Within DD-RSH-CAM, substitutional Mg on the Y site in Gd2S3-type Y2O3 [Pnma] (site 4c at 0.18 0.25 0.2) is found to have an E(1+/1-) - E_VBM of 1.56 eV and an E_CBM - E(1+/1-) of 3.82 eV.